Calculated properties

formula & space group & method & energy of formation [eV per atom] \\
\hline
Ti4InSiC2 & P-6m2 & DFT-PBEsol & -0.82 \\